Calculated properties

## dried a-SiO2 with strained, exposed Si and 1.4 × 10¹⁴ free OH groups per cm², band of the Si-O stretch of OH bonded to Si (mixed with the motion of the slab's own bonds; one mode per cell) at the reacting site before the step O-H* + SiMe3(NMe2) → O-SiMe3* + HNMe2, lateral cell size 1.5 nm²
r2SCAN+rVV10 results
remark: such values missed their lab check in r2SCAN+rVV10; one small patch, and a learned potential made the glass
harmonic frequency: 955 cm-1
harmonic wavenumber after deuteration (H → D): 933 cm-1

## monoclinic HfO2, N–Al complex (N_O–Al_Hf), charge +1, spin 1/2, on the O site with 3 Hf at a mean 2.08 Å, about C1 symmetry, nucleus: N with 1 O at 1.37 Å, 1 Al at 1.88 Å and 1 Hf at 2.14 Å, part of the defect and with the most spin
DD-PBE0 on HSE06 geometries results
remark: this charge is never the stable one
¹⁴N Fermi contact hyperfine constant: 32.6 MHz
nitrogen-14 anisotropic hyperfine parameter (A∥ − a)/2: 40.7 MHz
¹⁴N nuclear quadrupole coupling constant: -5.99 MHz
net unpaired spin inside the atomic Voronoi polyhedron: 0.746 electrons

## bare TiN(100) surface, reaction Ru(tmm)(CO)3 → Ru(tmm)(CO)2* + CO* (Ru(tmm)(CO)3 = tricarbonyl(trimethylenemethane)ruthenium) at a full inhibitor layer of acetic acid (bound by AcOH → C2H3O2* + ½ H2; 5.6 per nm²), 1.78 nm² surface unit cell, gas-phase pressure of 10 Pa
transition-state theory on rev-vdW-DF2//r2SCAN+rVV10 results
remark: not checked against measurements; from a constrained structure, not a true saddle; its electronic state is in doubt; the final products' energy is unknown; with estimated vibrations
log10(net TOF / s⁻¹) at 150 °C, without competing reactions: -40.5
log10(net TOF / s⁻¹) at 250 °C, without competing reactions: -33.2
log10(net TOF / s⁻¹) at 350 °C, without competing reactions: -28.2

## bare W(110), reaction MoO2Cl2 → MoO2Cl* + Cl* at a full inhibitor layer of butanal (bound by butanal → C4H7O* + ½ H2; 4.0 per nm²), less one molecule per cell,, 1.48 nm² cell
r2SCAN+rVV10 results
remark: an unconfirmed saddle
Bader atomic charge of the W atom taking part in the reaction, at the transition state: 0.08 e
Bader atomic charge of the Mo atom taking part in the reaction, at the transition state: 1.47 e
Bader atomic charge of the Cl atom taking part in the reaction, at the transition state: -0.61 e

## gas-phase reaction Sn(SiCl3)Cl3 → SnCl3 + SiCl3
a collision-limit estimate on CCSD(T)//PBE0-D3(BJ) results
remark: not checked against measurements
upper-limit estimate of log10(k_∞ / s⁻¹) at T = 200 °C: -9.0
upper-limit estimate of log10(k_∞ / s⁻¹) at T = 300 °C: -3.9
upper-limit estimate of log10(k_∞ / s⁻¹) at T = 400 °C: -0.4

## Ge-O bond breaking by H3PO4(aq) in GeO2 modeled as a GeCl(OH)2-OGeH3 cluster, extra explicit waters: 3, etchant: 1 M, mechanism: associative
ωB97M-V/SMD//B3LYP-D4 results
remark: this method missed its lab check
relative electronic energy of the pre-reactive complex (separated reactants set to zero): -53.9 kJ mol⁻¹
electronic energy of the first transition state (Ge-O bond formation) relative to the separated reactants: -44.7 kJ mol⁻¹
electronic energy of formation of the first intermediate (adduct) from the isolated reactants: -62.0 kJ mol⁻¹
TS2 electronic energy (H transfer, vs. free reactants): -45.4 kJ mol⁻¹
electronic energy of the adduct intermediate IM2 with respect to the separated reactants: -52.8 kJ mol⁻¹
electronic energy of TS3 (Ge-O bond cleavage) relative to the separated reactants: -38.3 kJ mol⁻¹

## InGaZnO4 with an amorphous structure, In atom (bonded to 6 O; 2.97 Å from the defect) at interstitial H (charge +1; as a hydroxyl; nearest metals Zn at 2.5 Å, In at 2.6 Å, Ga at 3.0 Å, In at 3.0 Å and In at 3.2 Å)
DFT-r2SCAN results
remark: such values missed their lab check, which had only other elements; a learned potential made the glass; includes a lasting rearrangement of the glass
quadrupole coupling constant C_Q of ¹¹⁵In: -161 MHz
EFG tensor asymmetry: 0.70

## B-decorated Σ17 [001](530) symmetric tilt GB of bcc-Mo, solute concentration per unit boundary area: 1.15 nm⁻²
DFT-r2SCAN results
remark: this method missed its lab check
lowest segregation energy E_seg,min with respect to the most stable solute site in bulk Mo (negative if bound): -3.23 eV

## F/Al(110) with 17.8 F atoms nm⁻² adsorbed on the originally clean surface, lateral cell area of 0.90 nm²
r2SCAN+rVV10 results
remark: a rebuilt layer, which a real surface needn't reach
n_bb,broken per simulation cell: 36

## gaseous InCl(OiPr), name: chloro(isopropoxo)indium
r2SCAN-D4//ωB97X-D3(BJ) results
remark: not checked against measurements
first vertical ionization energy: 8.27 eV
vertical electron affinity: 2.12 eV
adiabatic electron affinity E_ea: 2.83 eV
vertical detachment energy of the anion: 3.22 eV

## Hf0.5Zr0.5O2 (orthorhombic, (100) orientation) on SiO2 (amorphous), Zr atom (bonded to 7 O at 2.03 to 2.50 Å; 3.0 Å from the defect's centre; 3.6 Å into the orthorhombic Hf0.5Zr0.5O2 from the interface) at interstitial H (charge +1; 4.0 Å into the orthorhombic Hf0.5Zr0.5O2 from the interface) in a stack
r2SCAN ΔSCF on HSE06 geometries results
remark: atoms' shifts narrowly missed their lab check; one small model of the interface; the alloy is an ordered stand-in
core-level Zr 3d binding-energy shift (relative to the mean line inside the orthorhombic Hf0.5Zr0.5O2 without the defect): 0.07 eV

## free-standing (111) slab of polar orthorhombic (Pca21) Hf0.5Zr0.5O2 with 5 cation layers, clean slab, biaxial strain of +3%, polar axis along c, alternating Hf/Zr layers
r2SCAN+rVV10 results
remark: not checked against measurements
layer-averaged cation Bader charge (cation layer 1, numbered from the positive face of the polarisation): 2.63 e
layer-averaged cation Bader charge (cation layer 2, numbered from the positive face of the polarisation): 2.67 e
layer-averaged cation Bader charge (cation layer 3, numbered from the positive face of the polarisation): 2.67 e
layer-averaged cation Bader charge (cation layer 4, numbered from the positive face of the polarisation): 2.68 e
layer-averaged cation Bader charge (cation layer 5, numbered from the positive face of the polarisation): 2.64 e

## N/Ru(0001) with 11.9 N atoms nm⁻² adsorbed on the originally clean surface, reaction N(g) → N(surface), lateral cell area of 0.76 nm²
r2SCAN+rVV10 results
remark: this method missed its lab check; a rebuilt layer, which a real surface needn't reach
mean reaction energy between zero coverage and this coverage: -5.18 eV

## sinoite (Si2N2O), vacancy–O complex (V_N–O_N), charge -1, spin 1/2, about C1 symmetry, nucleus: O with 2 Si at 1.63 to 1.65 Å, part of the defect, 2.59 Å from the atom with the most spin
DD-PBE0 on HSE06 geometries results
isotropic hyperfine interaction with the oxygen-17 nucleus: -28.2 MHz
oxygen-17 anisotropic hyperfine constant b, defined by A∥ = a + 2b: -1.75 MHz
¹⁷O NQCC: -5.14 MHz
net unpaired spin inside the atomic Voronoi polyhedron: 0.025 electrons

## hexagonal wurtzite AlN with a cation-site Si fraction of 8.33% and an anion-site C fraction of 8.33%, cell and ions relaxed to zero stress, single Al44Si4C4N44 SQS cell
DFT-r2SCAN results
v_L along c at constant D: 11.18 km s⁻¹

## clean 2×1-reconstructed Si(001) surface, band of the Si-P stretch of PH2 bonded to Si (mixed with the motion of the slab's own bonds; one mode per cell) at the reacting site after the step PH3(g) → PH2* + H* (at the two atoms of one dimer (bare Si and bare Si)), lateral cell size 2.4 nm²
rev-vdW-DF2 results
remark: the product may have lower forms
d_avg of the bonds involved in the stretching mode: 2.286 Å